First-principles data

Calculations on the B–vacancy pair (BSi–VSi) in elemental silicon (Si) (total magnetization (μB): 1 for q = 0, 2 for q = -1) with DD-r2SCAN + one-dimensional multiphonon theory with HSE06 coupling (remark: the spin is unsure; the carrier changes its orbital on the way; from an extrapolated curve; such values missed their lab check badly, and real capture can be far faster) yield a direct non-radiative multiphonon capture cross-section for electrons at room temperature, defect initially in charge state 0 of 7.3e-16 cm². With r2SCAN + one-dimensional multiphonon theory with HSE06 coupling, we obtain for a vacancy of O in monoclinic HfO2 in P21/c (on the O site with 4 Hf neighbours at a mean 2.20 Å, net spin 0 μB at charge 0 and 1 μB at charge -1) (remark: from an extrapolated curve; such values missed their lab check badly, and real capture can be far faster) a direct non-radiative multiphonon capture cross-section for electrons at room temperature, defect initially in charge state 0 of 1.3e-16 cm². Calculations on a N interstitial (Nᵢ) in indium gallium zinc oxide (InGaZnO₄) in P2/m, no. 10 (ordered cations, spin moment of 2 μB in the +1 charge state and 1 μB in the 0 charge state, with the +1 state in a metastable geometry) with DD-r2SCAN + one-dimensional multiphonon theory with HSE06 coupling (remark: one charge is never the lowest (negative U); from an extrapolated curve; other routes probably dominate; such values missed their lab check badly, and real capture can be far faster) yield a direct non-radiative multiphonon capture cross-section for electrons at room temperature, defect initially in charge state +1 of 9e-15 cm² and a direct nonradiative multiphonon hole capture cross section at room temperature, initial charge state 0 of 6.5e-21 cm². With DD-r2SCAN + one-dimensional multiphonon theory with HSE06 coupling, we obtain for Cr substituting for Si (CrSi) in beta-trisilicon tetranitride in P6₃/m, no. 176 (total magnetization (μB): 3 for q = -1, 4 for q = -2) (remark: such values missed their lab check badly, and real capture can be far faster) a direct non-radiative multiphonon capture cross-section for electrons at room temperature, defect initially in charge state -1 of 1.2e-23 cm². With DD-r2SCAN + one-dimensional multiphonon theory with HSE06 coupling, we obtain for a vacancy of N next to interstitial H in wurtzite GaN in P63mc (net spin 1 μB at charge +1 and 0 μB at charge 0) (remark: one charge is never the lowest (negative U); such values missed their lab check badly, and real capture can be far faster) a direct nonradiative multiphonon hole capture cross section at room temperature, initial charge state 0 of 5.2e-20 cm². With HSE06 + one-dimensional multiphonon theory, we obtain for a Pt interstitial (Ptᵢ) in 4H-carborundum (total magnetization (μB): 1 for q = -1, 0 for q = -2) (remark: such values missed their lab check badly, and real capture can be far faster) a direct non-radiative multiphonon capture cross-section for electrons at room temperature, defect initially in charge state -1 of 1.5e-17 cm², a direct non-radiative multiphonon capture cross-section for electrons at 150 K, defect initially in charge state -1 of 2.3e-18 cm², a direct non-radiative multiphonon capture cross-section for electrons at 450 K, defect initially in charge state -1 of 3.5e-17 cm², an electron trapping coefficient at room temperature via direct multiphonon emission, trap charge state -1 prior to capture of 2.9e-10 cm³/s and an Eσ for electron capture near 300 K, initial charge state q = -1 of 0.06 eV.